First-principles data

At the DFT (PBEsol) level, BaSrO4 (P4/mmm) (1 + 1 superlattice) shows a hole eff. mass (directional harmonic avg.) of 2.598 mₑ.

According to BLYP+D3, B4 MgSe has a hole eff. mass (directional harmonic avg.) of 0.585 mₑ.

At the r2SCAN meta-GGA level, ordered Ba0.5Sr0.5MnO3 (No. 187) (superlattice period 1 + 1) (remark: doubtful) shows a hole eff. mass (directional harmonic avg.) of 3.117 mₑ.

At the DFT (PBEsol) level, ordered PbHf0.5Ti0.5N2 (No. 26) (superlattice period 2 + 2) shows a hole eff. mass (directional harmonic avg.) of 0.605 mₑ, a shear modulus (VRH average) of 35.15 GPa, a polycrystalline Young's modulus (Hill) of 92.22 GPa, a ν (Hill average) of 0.312, a vL (polycrystal) of 3.849 km s⁻¹ and a transverse sound velocity vt of the polycrystalline aggregate of 2.012 km s⁻¹.

According to r2SCAN meta-GGA, ordered Cs0.5K0.5SnP (No. 156) (superlattice period 2 + 2) has a hole eff. mass (directional harmonic avg.) of 0.473 mₑ.

At the DFT (PBE) level, Sb2FeGaO6 (No. 146) (remark: not the ground state; doubtful) shows a hole eff. mass (directional harmonic avg.) of 1.940 mₑ.

According to DFT (PBE), ordered PbSi0.5Ge0.5C2 (No. 156) (superlattice period 1 + 1) has a hole eff. mass (directional harmonic avg.) of 0.155 mₑ.

According to DFT (PBEsol), ScGaAlN3 (No. 107) has a hole eff. mass (directional harmonic avg.) of 0.311 mₑ.

At the r2SCAN meta-GGA level, SrO2 (No. 139) (remark: doubtful) shows a hole eff. mass (directional harmonic avg.) of 2.400 mₑ.

According to revPBE+D3(BJ), CsRbSe (No. 129) (superlattice period 1 + 1) (remark: doubtful) has a hole eff. mass (directional harmonic avg.) of 2.512 mₑ.

According to DFT (PBE), Al2SbAs (P-4m2) (2 + 2 superlattice) has a hole eff. mass (directional harmonic avg.) of 0.186 mₑ.

According to DFT (PBE), Sc2TaNbO8 (Cmmm) (2 + 2 superlattice) has a hole eff. mass (directional harmonic avg.) of 2.177 mₑ.

At the DFT (PBEsol) level, AlInGa2As4 (P-4m2) (1 + 1 superlattice) shows a hole eff. mass (directional harmonic avg.) of 0.074 mₑ.

According to DFT (PBEsol), 4H-ZnSe (P63mc) has a hole eff. mass (directional harmonic avg.) of 0.249 mₑ. In the lab, ZnSe (F-43m) shows a hole mass of 0.6 m_e (density-of-states).

At the DFT (PBE) level, ordered AlAs0.5P0.5 (No. 115) shows a hole eff. mass (directional harmonic avg.) of 0.291 mₑ.

According to r2SCAN meta-GGA, PbHfN2 (Ima2) (remark: doubtful) has a hole eff. mass (directional harmonic avg.) of 0.877 mₑ.

At the GLLB-SC level, ordered Ga0.5Al0.5As0.5P0.5 (No. 115) (superlattice period 4 + 4) shows a hole eff. mass (directional harmonic avg.) of 0.301 mₑ.

At the PBEsol+D3(BJ) level, InAlGaN3 (No. 25) (superlattice period 1 + 1) shows a hole eff. mass (directional harmonic avg.) of 0.473 mₑ.

According to GLLB-SC, Cd3STeSe (Pmm2) (1 + 1 superlattice) has a hole eff. mass (directional harmonic avg.) of 0.263 mₑ.

At the revPBE+D3(BJ) level, Na2MgGeO4 (No. 12) (remark: doubtful) shows a hole eff. mass (directional harmonic avg.) of 1.165 mₑ.

At the DFT (PBEsol) level, cubic MgAgF3 (remark: doubtful) shows a hole eff. mass (directional harmonic avg.) of 2.916 mₑ.

According to PBEsol+SOC, ordered In0.5Al0.5P (No. 115) (remark: doubtful: the result may have an error that comes from the set-up or the analysis) has a hole eff. mass (directional harmonic avg.) of 0.268 mₑ.

At the revTPSS level, ordered SrTe0.25Se0.75 (No. 221) shows a hole eff. mass (directional harmonic avg.) of 0.407 mₑ.

At the DFT-LDA level, Rb2SnCdI6 (No. 83) shows a hole eff. mass (directional harmonic avg.) of 0.322 mₑ.

According to PW91, KTlTeCl6 (F-43m) (1 + 1 superlattice) has a hole eff. mass (directional harmonic avg.) of 2.207 mₑ.

According to DFT (PBE), ordered ZnS0.5Se0.25Te0.25 (No. 6) has a hole eff. mass (directional harmonic avg.) of 0.306 mₑ, a shear modulus (VRH average) of 27.15 GPa, a polycrystalline Young's modulus (Hill) of 70.46 GPa, a ν (Hill average) of 0.298, a vL (polycrystal) of 4.464 km s⁻¹ and a transverse sound velocity vt of the polycrystalline aggregate of 2.397 km s⁻¹.

According to PBEsol+D3(BJ), Al3Ga3P4As2 (No. 8) (superlattice period 1 + 1) has a hole eff. mass (directional harmonic avg.) of 0.235 mₑ.

According to DFT (PBEsol), hexagonal InGaO3 (P63/mmc) has a hole eff. mass (directional harmonic avg.) of 1.596 mₑ.

According to r²SCAN+D3(BJ), HgAlGaS4 (No. 82) (superlattice period 1 + 1) has a hole eff. mass (directional harmonic avg.) of 0.463 mₑ.

According to DFT-LDA, ScGaO3 (No. 194) has a hole eff. mass (directional harmonic avg.) of 1.058 mₑ.

According to DFT (PBEsol), KLiTe (No. 129) (remark: doubtful) has a hole eff. mass (directional harmonic avg.) of 0.609 mₑ.

At the mBJ level, Fe2TeSeS2 (Pm) (1 + 1 superlattice) shows a hole eff. mass (directional harmonic avg.) of 0.642 mₑ.